## Ra3CoO5 (space group P63mc)
r²SCAN+U results
largest atomic moment: 2.95 μB
magnetisation: 0.00 T
lead of parallel spins over the best other order: -10 meV per magnetic atom

## CaBiO2Cl (space group P21/m)
r²SCAN+U results
density: 5.30 g/cm³
energy above competing phases: 18 meV/atom

## K2Ta3Se9 (space group Cm), without spin polarization
r2SCAN results
density: 5.15 g/cm³
cohesive energy: 4.39 eV/atom
states at Fermi level: 0.181 per eV per atom

## AcNi2Sn2 (space group P21/m), no spin
r2SCAN results
bulk modulus: 94 GPa

## BeZnSi2As4 (space group I-42m)
r2SCAN results
density: 4.45 g/cm³
energy above competing phases: 27 meV/atom
cohesive energy: 3.52 eV/atom

## FeSiO2(OH)2 (space group Pm)
r²SCAN+U results
formation energy: -1.85 eV/atom

## MgBrF (space group Pmmn)
r²SCAN+rVV10 results
density: 3.53 g/cm³
energy above competing phases: 128 meV/atom
cohesive energy: 4.06 eV/atom

## LiAlSeBr2 (space group C222)
HSE06 results
calculated least direct gap: 4.82 eV

## PrAuGe (space group P63mc)
PBE results
density: 9.72 g/cm³
energy above competing phases: -104 meV/atom
states at Fermi level: 0.27 per eV per atom

## BiAu3S3 (space group P-3m1)
HSE06 results
calculated band gap: 1.27 eV

## SrAgO2 (space group P4/mmm)
r2SCAN results
density: 6.37 g/cm³
energy above competing phases: -6 meV/atom
states at Fermi level: 0.15 per eV per atom

## RuO2F (space group C2/c)
HSE06 results
calculated least direct gap: 1.15 eV

## Sr2Lu6O11 (space group C2/m)
HSE06 results
net magnetic moment: 0.00 μB/atom

## Cs2ZnS2 (space group Ibam)
HSE06 results
calculated least direct gap: 3.76 eV

## NaPd (space group P63/mmc)
r2SCAN results
net magnetic moment: 0.00 μB/atom

## Cs2Ni3S4 (space group P63/mmc)
r²SCAN+rVV10 results
density: 4.33 g/cm³
cohesive energy: 4.08 eV/atom

## Ti4Nb3Sn (space group Im-3m)
PBE results
formation energy: -0.07 eV/atom

## NbI2Br3 (space group C2/m)
r²SCAN+D4 results
formation energy: -0.83 eV/atom

## InBr (space group Pnma)
PBE results
formation energy: -0.69 eV/atom
experiment: InBr (Cmcm): formation enthalpy = -175 kJ/mol (298 K)

## ThSn2O6 (space group P-31m)
r²SCANh results
net magnetic moment: 0.00 μB/atom

## Hg3O(SO4) (space group Cm)
r2SCAN results
formation energy: -0.85 eV/atom

## Cs4CrP2Te (space group P2/m)
r²SCAN+rVV10 results
calculated band gap: 0.38 eV

## tetragonal Nb5Ge3
r2SCAN results
bulk modulus: 190 GPa

## Ni5Al3 (space group Im-3m)
r2SCAN results
net magnetic moment: 0.00 μB/atom

## K2CoMnS4 (space group P2/c)
r2SCAN results
net magnetic moment: 0.00 μB/atom

## Cu2CrSe4 (space group I-42m)
PBE results
net magnetic moment: 0.00 μB/atom

## NaMn2AsTe (space group P2/m)
r²SCAN+rVV10 results
net magnetic moment: 0.00 μB/atom

## Rb2Te2 (space group P2/m)
HSE06 results
calculated band gap: 1.28 eV

## Ba2CdWO6 (space group I4/m)
r2SCAN results
formation energy: -2.64 eV/atom

## Ta3Ir (space group Pm-3n)
r2SCAN results
density: 17.98 g/cm³
energy above competing phases: -135 meV/atom
cohesive energy: 8.29 eV/atom
states at Fermi level: 0.30 per eV per atom

## Pd3Bi (space group Pmma)
r2SCAN results
formation energy: -0.24 eV/atom

## Mn3Fe2F12 (space group P2)
r²SCAN+U results
net magnetic moment: 0.29 μB/atom